crystal, space group, system, method, remark, result
the reaction CHCCCHCHC* → CHCHCCCH* + C* on Ni/Si-terminated NiSi(111), -, -, r2SCAN+rVV10//rev-vdW-DF2, the same calculation in rev-vdW-DF2 missed its lab check, barrier height from the adsorbed reactant to the transition state 1.40 eV
reaction Ti(CH3CH(CH3)O)4(NH2)* → Ti(CH3CH(CH3)O)4* + NH2* on N/Ti-terminated TiN(100), -, -, rev-vdW-DF2, -, "length of the breaking Ti-N bond in the transition state 3.12 Å; imaginary frequency of the transition state (magnitude, rigid slab) 131 cm-1; net Bader charge on the adsorbate in the activated complex -1.12 e; ΔE_ZPE‡ for the forward reaction -0.02 eV"
polar orthorhombic HfO₂ (space group Pca2₁), -, "(011) film at -2% biaxial strain, lowest unconstrained path found for polarization reversal in 32 formula units", DFT-PBEsol, not checked against measurements; the path passes a structure below both polar states, switching barrier Eb 23.5 meV per formula unit
conversion of aqueous [Sr(NH₃)(H₂O)₈]²⁺ to [Sr(NH₃)(OH)(H₂O)₅]⁺ and H⁺ accompanied by loss of 2 H₂O molecules, -, -, ωB97M-V/SMD//B3LYP-D4 with 12 explicit outer waters, this method missed its lab check; the method's mean absolute error on like measurements is 1.6 log units, pKa (25 °C) 13.1; standard reaction Gibbs energy at 25 °C 75.0 kJ/mol
the second intermediate in the aqueous cleavage of the Si-N bond of SiF2-NH in the ring SiF2NH(SiH2NH)2 (a cluster model of silicon nitride) by acid hydrolysis with H3O⁺, -, "3 further explicit waters, etchant at 1 mol/L, associative path; at this point: adduct", ωB97M-V/SMD//B3LYP-D4, -, Si–N(leaving group) Wiberg bond index 0.72; IAO partial charge of the central Si 1.88 e; IAO-derived partial atomic charge on the N being displaced -1.18 e; Wiberg bond order (WBO) of the new silicon–oxygen bond 0.68
amorphous InGaZnO4 (cooled at 3 K/ps), -, "Zn atom (bonded to 4 O; 2.92 Å from the defect) at interstitial H (charge -1; as a hydroxyl; nearest metals Ga at 2.4 Å, Zn at 2.5 Å, Zn at 2.9 Å, Zn at 2.9 Å and Ga at 3.1 Å)", LAK on r2SCAN geometries, "such values missed their lab check; a learned potential made the glass; metals trap two of the electrons, and in HSE06 such forms are almost never as stable as charge +1", ⁶⁷Zn quadrupole coupling constant (C_Q) -10.6 MHz
CuAl2, I4/mcm, Ge on Al's site, DFT (r2SCAN), not checked against measurements, "E_f − E_f,min for Ge sites, Cu-rich limit bounded by zero native defect formation energy 0.00 eV; E_f − E_f,min for Ge sites, Al-rich limit bounded by zero native defect formation energy 0.09 eV; formation energy relative to the most stable Ge site, at the midpoint of the chemical potential range 0.00 eV"
"Mo native oxide, modeled as a-MoO₃ with 4.1 OH/nm²", -, "reaction O-H* + Hf(MeCp)2Me(OMe) → O-Hf(MeCp)2Me* + MeOH (Hf(MeCp)2Me(OMe) = methoxo(methyl)bis(methylcyclopentadienyl)hafnium), 1.46 nm² cell, gas at 10 Pa", transition-state theory on optB88-vdW//r2SCAN+rVV10, "r2SCAN+rVV10 missed its lab check on sticking probabilities; a lower, reacted state exists; an electron probably moves on adsorption; an upper limit; from a constrained structure, not a true saddle; one patch of a glass that a learned potential made; with estimated vibrations", "log10 of the site-normalized net reaction rate in s⁻¹ at 150 °C, with competing channels neglected 4.1; log10 of the site-normalized net reaction rate in s⁻¹ at 250 °C, with competing channels neglected 4.1; log10 of the site-normalized net reaction rate in s⁻¹ at 350 °C, with competing channels neglected 3.9; log10 of the site-normalized net reaction rate in s⁻¹ at 450 °C, with competing channels neglected 3.3"
interstitial B at the coincidence interface of Si-terminated CoSi2(111) with β-Si3N4(0001), -, "one solute atom per 0.49 nm², matched at 4:1 surface cells, rotated by 0°, Si3N4 strained by -1.2% and -1.2%", DFT-PBEsol, "the same calculation in r2SCAN missed its lab check; an idealized interface, with no sites tried inside the Si3N4; the fracture surfaces are metastable; includes a transfer of charge that parted faces wouldn't have", "Rice-Wang ΔW_sep per solute, solute retained on the cleaved Si₃N₄ surface (< 0 embrittling) -2.48 eV"
amorphous In-Zn oxide (In:Zn = 1:1), -, "O atom (neighbours Zn at 1.87 Å (which has 4 O), Zn at 2.00 Å (4 O), In at 2.23 Å (5 O), In at 2.40 Å (6 O)), defect-free, quenched sample 1, 1 eV broadening, energy scale calibrated to ZnO's measured peak", r2SCAN with half a core hole, not checked against measurements; a learned potential made the glass, maximum cross-section σ_max of the 1st of 3 O K-edge absorption peaks 0.93 Mb; peak absorption cross section at the oxygen K edge (2nd peak out of 3) 1.03 Mb; O K-edge XANES peak cross-section (peak 3 of 3) 0.55 Mb
anatase TiO₂ co-doped with 1 Mg on Ti and 2 F on O sites per 16 formula units, -, "lowest arrangement found, stress-free, space group C2, the ideal anatase cell's axes a ≤ b", r2SCAN+rVV10, not checked against measurements; includes local shifts around the defects, average polar displacement of Ti along a 0.009 Å; average polar shift of Ti in the b direction 0.009 Å; average polar displacement of Ti along c 0.000 Å; point-charge polarization with formal ionic charges 2.4 μC cm⁻²
"first intermediate in the aqueous cleavage of the Si-Si bond of SiH2-Si on an edge of a ten-atom cage cut from silicon and capped with H, as on a (100) face (a cluster model of silicon) by HF2⁻", -, "3 further explicit waters, etchant at 1 mol/L, associative path; at this point: adduct", ωB97M-V/SMD//B3LYP-D4, -, Si-Si WBO (bond to leaving group) 0.76; IAO partial charge of the central Si 0.57 e; IAO-derived partial atomic charge on the Si being displaced -0.10 e; Wiberg bond order (WBO) of the new silicon–fluorine bond 0.30
bare Cu(111), -, "reaction [C6H6N]* + Hf(MeCp)2Me(OMe) → Me* + [C6H6N]Hf(MeCp)2(OMe) (Hf(MeCp)2Me(OMe) = methoxo(methyl)bis(methylcyclopentadienyl)hafnium) at a full inhibitor layer of aniline (bound by aniline → C6H6N* + ½ H2; 5.4 per nm²), 1.48 nm² cell", r2SCAN+rVV10, "not checked against measurements; a surface atom is drawn up, over an unknown barrier; an inhibitor lifts off the surface, over an unknown barrier; from a constrained structure, not a true saddle; its electronic state is in doubt", ETS relative to the separated reactants 2.47 eV; activation barrier from the adsorbed state 3.07 eV
"methylated amorphous SiO2 (a model of SiOCH), with 2.8 Si-CH3 and 1.4 OH per nm²", -, "reaction O-H* + Ru(tmm)(CO)3 → O-Ru(CO)3(tmm·H)* (Ru(tmm)(CO)3 = tricarbonyl(trimethylenemethane)ruthenium) at a full inhibitor layer of acetic acid (bound by AcOH + OH* → C2H3O2* + H2O; 0.7 per nm²), 1.45 nm² cell, gas at 10 Pa", transition-state theory on optB88-vdW//r2SCAN+rVV10, not checked against measurements; one patch of a glass that a learned potential made; the slab may have a lower form; with estimated vibrations, log10 of the rate constant from the adsorbed state in s⁻¹ at 250 °C -11.1
gas-phase dissociative electron attachment e⁻ + W(CO)5(NCMe) → W(CO)5⁻ + MeCN, -, NCMe: acetonitrile, r2SCAN-D4//ωB97X-D3(BJ), not checked against measurements, thermodynamic threshold (T = 0 K) -0.80 eV
second intermediate in the aqueous cleavage of the Si-Si bond of SiH2(OH)-SiH2F (a cluster model of silicon) by OH⁻, -, "3 further explicit waters, etchant at 1 mol/L, associative path; at this point: with the bond broken and a new group on the center", ωB97M-V/SMD//B3LYP-D4, -, IAO partial charge of the central Si 1.37 e; IAO-derived partial atomic charge on the Si being displaced 0.28 e